At the r²SCAN level, CaNiGeH (space group P4/nmm, #129) (r2SCAN-relaxed structure) shows a product ρλ of resistivity and mean free path (constant mean free path, along a) of 10.7 ×10⁻¹⁶ Ω m², a product ρλ of resistivity and mean free path (constant mean free path, along c) of 166 ×10⁻¹⁶ Ω m² and a product ρλ of resistivity and mean free path (constant mean free path, from the conductivity's mean over directions) of 15.5 ×10⁻¹⁶ Ω m². At the LAK level, ZrPtGa (space group P-62m, #189) (r2SCAN-relaxed structure) shows a product ρλ of resistivity and mean free path (constant mean free path, along a) of 489 ×10⁻¹⁶ Ω m², a product ρλ of resistivity and mean free path (constant mean free path, along c) of 9.65 ×10⁻¹⁶ Ω m² and a product ρλ of resistivity and mean free path (constant mean free path, from the conductivity's mean over directions) of 27.8 ×10⁻¹⁶ Ω m². According to RPBE, AuCu3-type ScGa$_{3}$ (remark: not checked against measurements) has a product ρλ of resistivity and mean free path (constant mean free path) of 9.16 ×10⁻¹⁶ Ω m². At the GGA-PBEsol level, LaNi$_{2}$Si$_{2}$ (space group I4/mmm, #139) (r2SCAN-relaxed structure) shows a product ρλ of resistivity and mean free path (constant mean free path, along a) of 12.0 ×10⁻¹⁶ Ω m², a product ρλ of resistivity and mean free path (constant mean free path, along c) of 9.89 ×10⁻¹⁶ Ω m² and a product ρλ of resistivity and mean free path (constant mean free path, from the conductivity's mean over directions) of 11.2 ×10⁻¹⁶ Ω m². At the r²SCAN level, SrAu$_{3}$Ge (space group P4/nmm, #129) (r2SCAN-relaxed structure) shows a product ρλ of resistivity and mean free path (constant mean free path, along a) of 16.1 ×10⁻¹⁶ Ω m², a product ρλ of resistivity and mean free path (constant mean free path, along c) of 11.6 ×10⁻¹⁶ Ω m² and a product ρλ of resistivity and mean free path (constant mean free path, from the conductivity's mean over directions) of 14.3 ×10⁻¹⁶ Ω m². According to GGA-PBEsol, LuPd$_{2}$Sn (space group Fm-3m, #225) (r2SCAN-relaxed structure) has a product ρλ of resistivity and mean free path (constant mean free path) of 13.8 ×10⁻¹⁶ Ω m². At the r²SCAN + SOC level, rock-salt ScBi (space group Fm-3m) (r2SCAN structure) (remark: without dispersion, so weakly bound layers or chains may lie too far apart) shows a product ρλ of resistivity and mean free path (constant mean free path) of 46.8 ×10⁻¹⁶ Ω m². According to r²SCAN + SOC, cubic tantalum(III) nitride (remark: not checked against measurements; the lattice has imaginary phonons at 295 K in one or more functionals) has a product ρλ of resistivity and mean free path (constant mean free path) of 4.92 ×10⁻¹⁶ Ω m². According to RPBE, Rh$_{2}$Si (space group Pnma, #62) (remark: not checked against measurements) has a product ρλ of resistivity and mean free path (constant mean free path, along a) of 15.5 ×10⁻¹⁶ Ω m², a product ρλ of resistivity and mean free path (constant mean free path, along b) of 16.4 ×10⁻¹⁶ Ω m², a product ρλ of resistivity and mean free path (constant mean free path, along c) of 11.3 ×10⁻¹⁶ Ω m² and a product ρλ of resistivity and mean free path (constant mean free path, averaged over directions) of 14.0 ×10⁻¹⁶ Ω m². According to TASK, Ni$_{2}$TaAl (space group Fm-3m, #225) (remark: not checked against measurements; the lattice has imaginary phonons at 295 K in one or more functionals) has a product ρλ of resistivity and mean free path (constant mean free path) of 11.9 ×10⁻¹⁶ Ω m². At the HSE level, CrB-type zirconium monosilicide (geometry optimized at the r²SCAN level, axis convention c < a < b) shows a product ρλ of resistivity and mean free path (constant mean free path, along a) of 26.7 ×10⁻¹⁶ Ω m², a product ρλ of resistivity and mean free path (constant mean free path, along b) of 24.2 ×10⁻¹⁶ Ω m², a product ρλ of resistivity and mean free path (constant mean free path, along c) of 21.3 ×10⁻¹⁶ Ω m² and a product ρλ of resistivity and mean free path (constant mean free path, from the conductivity's mean over directions) of 23.9 ×10⁻¹⁶ Ω m². According to r²SCAN + SOC, pyrite-type nickel diarsenide (r2SCAN-relaxed structure) has a product ρλ of resistivity and mean free path (constant mean free path) of 36.7 ×10⁻¹⁶ Ω m². At the GGA-PBEsol level, LuPdGa (space group Pnma, #62) (after r2SCAN structural relaxation, unit cell with b < a < c) shows a product ρλ of resistivity and mean free path (constant mean free path, along a) of 10.7 ×10⁻¹⁶ Ω m², a product ρλ of resistivity and mean free path (constant mean free path, along b) of 12.2 ×10⁻¹⁶ Ω m², a product ρλ of resistivity and mean free path (constant mean free path, along c) of 22.3 ×10⁻¹⁶ Ω m² and a product ρλ of resistivity and mean free path (constant mean free path, from the conductivity's mean over directions) of 13.6 ×10⁻¹⁶ Ω m². At the HSE level, La2PBr2 (space group P-3m1) (r2SCAN structure) (remark: without dispersion, so weakly bound layers or chains may lie too far apart) shows a product ρλ of resistivity and mean free path (constant mean free path, along a) of 23.1 ×10⁻¹⁶ Ω m², a product ρλ of resistivity and mean free path (constant mean free path, along c) of 2820 ×10⁻¹⁶ Ω m² and a product ρλ of resistivity and mean free path (constant mean free path, from the conductivity's mean over directions) of 34.5 ×10⁻¹⁶ Ω m². At the GGA-PBEsol level, Sr$_{2}$Cu$_{2}$O$_{5}$ (space group Pbam, #55) (geometry optimized at the r²SCAN level, axis convention c < a < b) (remark: it has a gap, or nearly one, in some functional, so may be no metal) shows a product ρλ of resistivity and mean free path (constant mean free path, along a) of 58.8 ×10⁻¹⁶ Ω m², a product ρλ of resistivity and mean free path (constant mean free path, along b) of 106 ×10⁻¹⁶ Ω m², a product ρλ of resistivity and mean free path (constant mean free path, along c) of 16.6 ×10⁻¹⁶ Ω m² and a product ρλ of resistivity and mean free path (constant mean free path, from the conductivity's mean over directions) of 34.6 ×10⁻¹⁶ Ω m². According to LAK, CsCl-type Mg$_{0.5}$Hg$_{0.5}$ (r2SCAN-relaxed structure) has a product ρλ of resistivity and mean free path (constant mean free path) of 8.00 ×10⁻¹⁶ Ω m². At the HSE level, LaPdSn$_{2}$ (space group Cmcm, #63) (relaxed using the r2SCAN functional, a the shortest axis and b the longest) shows a product ρλ of resistivity and mean free path (constant mean free path, along a) of 17.0 ×10⁻¹⁶ Ω m², a product ρλ of resistivity and mean free path (constant mean free path, along b) of 30.2 ×10⁻¹⁶ Ω m², a product ρλ of resistivity and mean free path (constant mean free path, along c) of 15.7 ×10⁻¹⁶ Ω m² and a product ρλ of resistivity and mean free path (constant mean free path, from the conductivity's mean over directions) of 19.3 ×10⁻¹⁶ Ω m². At the LAK level, half-Heusler MgNiBi (space group F-43m) (remark: not checked against measurements) shows a product ρλ of resistivity and mean free path (constant mean free path) of 11.2 ×10⁻¹⁶ Ω m². At the r²SCAN level, ε-trinickel nitride (r2SCAN-relaxed structure) shows a product ρλ of resistivity and mean free path (constant mean free path, along a) of 19.9 ×10⁻¹⁶ Ω m², a product ρλ of resistivity and mean free path (constant mean free path, along c) of 9.57 ×10⁻¹⁶ Ω m² and a product ρλ of resistivity and mean free path (constant mean free path, from the conductivity's mean over directions) of 14.6 ×10⁻¹⁶ Ω m². According to LAK, CaRu$_{2}$As$_{2}$ (space group I4/mmm, #139) (r2SCAN-relaxed structure) has a product ρλ of resistivity and mean free path (constant mean free path, along a) of 25.0 ×10⁻¹⁶ Ω m², a product ρλ of resistivity and mean free path (constant mean free path, along c) of 15.5 ×10⁻¹⁶ Ω m² and a product ρλ of resistivity and mean free path (constant mean free path, from the conductivity's mean over directions) of 20.8 ×10⁻¹⁶ Ω m². According to GGA-PBEsol, LaMg$_{3}$ (space group Fm-3m, #225) (r2SCAN-relaxed structure) has a product ρλ of resistivity and mean free path (constant mean free path) of 16.8 ×10⁻¹⁶ Ω m². According to LAK, W$_{2}$OsB$_{2}$ (space group Pnnm, #58) (geometry optimized at the r²SCAN level, axis convention c < a < b) has a product ρλ of resistivity and mean free path (constant mean free path, along a) of 19.4 ×10⁻¹⁶ Ω m², a product ρλ of resistivity and mean free path (constant mean free path, along b) of 14.7 ×10⁻¹⁶ Ω m², a product ρλ of resistivity and mean free path (constant mean free path, along c) of 10.8 ×10⁻¹⁶ Ω m² and a product ρλ of resistivity and mean free path (constant mean free path, from the conductivity's mean over directions) of 14.1 ×10⁻¹⁶ Ω m². At the LAK level, Pt$_{3}$Sb$_{2}$ (space group Ibam, #72) (geometry optimized at the r²SCAN level, axis convention c < a < b) shows a product ρλ of resistivity and mean free path (constant mean free path, along a) of 28.3 ×10⁻¹⁶ Ω m², a product ρλ of resistivity and mean free path (constant mean free path, along b) of 22.2 ×10⁻¹⁶ Ω m², a product ρλ of resistivity and mean free path (constant mean free path, along c) of 21.6 ×10⁻¹⁶ Ω m² and a product ρλ of resistivity and mean free path (constant mean free path, from the conductivity's mean over directions) of 23.7 ×10⁻¹⁶ Ω m². At the HSE level, SrPtSi (space group P2$_{1}$3, #198) (r2SCAN-relaxed structure) shows a product ρλ of resistivity and mean free path (constant mean free path) of 41.4 ×10⁻¹⁶ Ω m². At the GGA-PBEsol level, La5Pb3P (space group P63/mcm) (r2SCAN structure) (remark: its Fermi surface is small, so slight doping could change this greatly) shows a product ρλ of resistivity and mean free path (constant mean free path, along a) of 197 ×10⁻¹⁶ Ω m², a product ρλ of resistivity and mean free path (constant mean free path, along c) of 112 ×10⁻¹⁶ Ω m² and a product ρλ of resistivity and mean free path (constant mean free path, from the conductivity's mean over directions) of 157 ×10⁻¹⁶ Ω m². At the LAK level, YGe$_{3}$ (space group Cmcm, #63) (geometry optimized at the r²SCAN level, axis convention c < a < b) shows a product ρλ of resistivity and mean free path (constant mean free path, along a) of 12.7 ×10⁻¹⁶ Ω m², a product ρλ of resistivity and mean free path (constant mean free path, along b) of 41.5 ×10⁻¹⁶ Ω m², a product ρλ of resistivity and mean free path (constant mean free path, along c) of 12.3 ×10⁻¹⁶ Ω m² and a product ρλ of resistivity and mean free path (constant mean free path, from the conductivity's mean over directions) of 16.3 ×10⁻¹⁶ Ω m². According to r²SCAN, LiNi$_{2}$Si (space group Fm-3m, #225) (r2SCAN-relaxed structure) has a product ρλ of resistivity and mean free path (constant mean free path) of 6.31 ×10⁻¹⁶ Ω m². According to HSE, TaMoN (space group P4/nmm, #129) (remark: not checked against measurements; the lattice has imaginary phonons at 295 K in one or more functionals) has a product ρλ of resistivity and mean free path (constant mean free path, along a) of 9.52 ×10⁻¹⁶ Ω m², a product ρλ of resistivity and mean free path (constant mean free path, along c) of 93.4 ×10⁻¹⁶ Ω m² and a product ρλ of resistivity and mean free path (constant mean free path, averaged over directions) of 13.6 ×10⁻¹⁶ Ω m². According to LAK, LaAu (space group Pnma) (r2SCAN structure, axes b < c < a) has a product ρλ of resistivity and mean free path (constant mean free path, along a) of 23.6 ×10⁻¹⁶ Ω m², a product ρλ of resistivity and mean free path (constant mean free path, along b) of 28.3 ×10⁻¹⁶ Ω m², a product ρλ of resistivity and mean free path (constant mean free path, along c) of 21.5 ×10⁻¹⁶ Ω m² and a product ρλ of resistivity and mean free path (constant mean free path, from the conductivity's mean over directions) of 24.1 ×10⁻¹⁶ Ω m². At the r²SCAN level, CaCuIn$_{2}$ (space group Cmcm, #63) (relaxed using the r2SCAN functional, a the shortest axis and b the longest) shows a product ρλ of resistivity and mean free path (constant mean free path, along a) of 16.4 ×10⁻¹⁶ Ω m², a product ρλ of resistivity and mean free path (constant mean free path, along b) of 21.5 ×10⁻¹⁶ Ω m², a product ρλ of resistivity and mean free path (constant mean free path, along c) of 21.7 ×10⁻¹⁶ Ω m² and a product ρλ of resistivity and mean free path (constant mean free path, from the conductivity's mean over directions) of 19.5 ×10⁻¹⁶ Ω m². According to HSE, Ni2Si (space group Pnma) (remark: not checked against measurements) has a product ρλ of resistivity and mean free path (constant mean free path, along a) of 10.9 ×10⁻¹⁶ Ω m², a product ρλ of resistivity and mean free path (constant mean free path, along b) of 12.3 ×10⁻¹⁶ Ω m², a product ρλ of resistivity and mean free path (constant mean free path, along c) of 12.8 ×10⁻¹⁶ Ω m² and a product ρλ of resistivity and mean free path (constant mean free path, averaged over directions) of 11.9 ×10⁻¹⁶ Ω m². According to r²SCAN, osmium(IV) oxide (space group Pa-3, #205) (r2SCAN-relaxed structure) has a product ρλ of resistivity and mean free path (constant mean free path) of 14.8 ×10⁻¹⁶ Ω m².